Computed values

imidazole adsorbed on α-cristobalite SiO2(101) with 2.4 OSiMe3 and 2.4 OH per nm², coverage 0.61 per nm², intact / r²SCAN+rVV10 (remark: one of several forms of this termination) / shortest H···N hydrogen-bond distance (surface O-H donor): 1.72 angstrom / largest change in C-N bond length on adsorption: -0.010 angstrom